Simulation summary

Q: What does LAK on r²SCAN geometries give for cubic SrTiO3 (Pm-3m) with Ta on 6.25% of the Ti sites (1.0×10²¹ cm⁻³) (periodic array of neutral dopants, at the undoped r2SCAN lattice, no spin-orbit coupling) (remark: the same calculation in HSE06 missed its lab check; forms that distort the whole host were lower)?
A: The calculated change in the band gap on doping (between the host-like band edges) is 0.130 eV.

Q: What does DFT (r2SCAN) give for germanium-doped InSb (F-43m) with a dopant concentration of 9.0×10²⁰ atoms/cm³ (6.25% of the indium replaced) (neutral dopants in a periodic supercell, lattice constants fixed at the undoped r2SCAN+rVV10 values, without SOC) (remark: the same calculation in HSE06 missed its lab check; the doped cell's gap is inverted)?
A: The calculated change in the band gap on doping (between the host-like band edges) is -0.263 eV.

Task: estimate the TASK on r²SCAN geometries result for Al-doped ZnSe (F-43m, 6.25% of Zn sites substituted, 1.4×10²¹ cm⁻³) (periodically doped with neutral impurities, r2SCAN cell parameters from before doping, excluding SOC) (remark: the same calculation in HSE06 missed its lab check).
Answer: calculated change in the band gap on doping (between the host-like band edges) 0.000 eV

Q: What does DFT (r2SCAN) give for C-substituted GaAlAs₂ (P-4m2, 6.25% of Al atoms replaced, dopant density 6.8×10²⁰ cm⁻³) (neutral dopants arranged periodically in an ordered alloy, fixed undoped r2SCAN cell, without spin-orbit interaction) (remark: not checked against measurements)?
A: The calculated change in the band gap on doping (between the host-like band edges) is -0.060 eV.

Q: What does TASK on r²SCAN geometries give for oxygen-doped BP (F-43m) with a dopant concentration of 6.7×10²⁰ atoms/cm³ (1.56% of the phosphorus replaced) (ordered doping, neutral 3m-symmetry centers, lattice parameters constrained to undoped r2SCAN values, excluding spin-orbit coupling) (remark: not checked against measurements; other states lie between the host-like edges)?
A: The calculated change in the band gap on doping (between the host-like band edges) is 0.065 eV.

Q: What does TASK on r²SCAN geometries give for beryllium-doped GaP (F-43m) with a dopant concentration of 7.7×10²⁰ atoms/cm³ (3.12% of the gallium replaced) (periodically doped with neutral impurities, r2SCAN cell parameters from before doping, excluding SOC) (remark: the same calculation in HSE06 missed its lab check)?
A: The calculated change in the band gap on doping (between the host-like band edges) is -0.006 eV.

Q: What does TASK on r²SCAN geometries give for cubic In₂O₃ (Ia-3) doped with 1.9×10²¹ cm⁻³ Ce (6.25% of the In sites) (dopants: neutral and periodic, site neighbors: 6 O, lattice: undoped r2SCAN, site symmetry: 2, SOC: off) (remark: the same calculation in HSE06 missed its lab check; another form is close in energy, and other methods may prefer it; dopant states pin the Fermi level, so the carrier count is an estimate)?
A: The calculated change in the band gap on doping (between the host-like band edges) is 0.271 eV.

Task: estimate the DFT (r2SCAN) result for zinc-doped AlAs (F-43m) with a dopant concentration of 6.8×10²⁰ atoms/cm³ (3.12% of the aluminum replaced) (periodically doped with neutral impurities, r2SCAN cell parameters from before doping, excluding SOC) (remark: the same calculation in HSE06 missed its lab check).
Answer: calculated change in the band gap on doping (between the host-like band edges) -0.045 eV

Q: What does TASK on r²SCAN geometries give for B-substituted Si₃Ge (P-4m2, 0.521% of Si atoms replaced, dopant density 1.9×10²⁰ cm⁻³) (ordered alloy, periodic array of neutral dopants, site next to 4 Si, undoped r2SCAN lattice, site symmetry -42m, no SOC) (remark: the same calculation in HSE06 missed its lab check; another form is close in energy, and other methods may prefer it)?
A: The calculated change in the band gap on doping (between the host-like band edges) is -0.020 eV.

Task: estimate the TASK on r²SCAN geometries result for Br-doped In₂O₃ (Ia-3, 9.5×10²⁰ cm⁻³, 2.08% of O sites substituted) (periodically doped with neutral impurities, r2SCAN cell parameters from before doping, excluding SOC) (remark: the same calculation in HSE06 missed its lab check).
Answer: calculated change in the band gap on doping (between the host-like band edges) -0.033 eV

Q: What does DFT (r2SCAN) give for AlP (F-43m) with Cd on 3.12% of the Al sites (7.6×10²⁰ cm⁻³) (periodic array of neutral dopants, at the undoped r2SCAN lattice, no spin-orbit coupling) (remark: the same calculation in HSE06 missed its lab check)?
A: The calculated change in the band gap on doping (between the host-like band edges) is -0.103 eV.

Q: What does LAK on r²SCAN geometries give for InN (P63mc) with Se on 6.25% of the N sites (2.0×10²¹ cm⁻³) (periodic array of neutral dopants, at the undoped r2SCAN lattice, no spin-orbit coupling) (remark: the same calculation in HSE06 missed its lab check)?
A: The calculated change in the band gap on doping (between the host-like band edges) is 0.010 eV.

Q: What does TASK on r²SCAN+rVV10 geometries give for 2H-MoS₂:Te (P63/mmc, 6.25% S-site substitution, [Te] = 2.3×10²¹ cm⁻³) (bulk layered structure, periodically repeated neutral impurities, r2SCAN+rVV10 lattice of the pure host, spin-orbit coupling not included) (remark: the same calculation in HSE06 missed its lab check; other states lie between the host-like edges; the band edge that is followed isn't the host's outermost in this method)?
A: The calculated change in the band gap on doping (between the host-like band edges) is -0.130 eV.

Task: estimate the LAK on r²SCAN geometries result for AlSb (F-43m) with Ge on 3.12% of the Al sites (5.4×10²⁰ cm⁻³) (periodic array of neutral dopants, at the undoped r2SCAN+rVV10 lattice, no spin-orbit coupling) (remark: not checked against measurements).
Answer: calculated change in the band gap on doping (between the host-like band edges) 0.029 eV

Task: estimate the HSE06 on r²SCAN geometries result for zinc-doped AlSb (F-43m) with a dopant concentration of 5.4×10²⁰ atoms/cm³ (3.12% of the aluminum replaced) (neutral dopants in a periodic supercell, lattice constants fixed at the undoped r2SCAN+rVV10 values, without SOC) (remark: this method missed its lab check).
Answer: calculated change in the band gap on doping (between the host-like band edges) -0.052 eV

Q: What does DFT (r2SCAN) give for Fd-3m diamond containing 5.5×10²¹ cm⁻³ of substitutional Ge (3.12% of all C sites) (periodically doped with neutral impurities, r2SCAN cell parameters from before doping, excluding SOC) (remark: the same calculation in HSE06 missed its lab check)?
A: The calculated change in the band gap on doping (between the host-like band edges) is -0.343 eV.